Simulation summary

Crystal & Case & Theory & Remark & Result \\
\hline
an isolated pair of neutral Cr and Au atoms & lowest electronic state found, spin-unrestricted & scalar-relativistic r2SCAN & - & net number of unpaired electrons at 0.7 Å 3; net number of unpaired electrons at 0.8 Å 3; net number of unpaired electrons at 0.9 Å 3; net number of unpaired electrons at 1 Å 3; net number of unpaired electrons at 1.1 Å 3; net number of unpaired electrons at 1.2 Å 3 \\
Sc + Fe system (two neutral atoms in free space) & lowest state identified, spin-unrestricted SCF & scalar-relativistic Hartree-Fock & unlike r2SCAN's & net number of unpaired electrons at 0.35 Å 3; net number of unpaired electrons at 0.5 Å 3; net number of unpaired electrons at 1.6 Å 3; net number of unpaired electrons at 1.8 Å 3 \\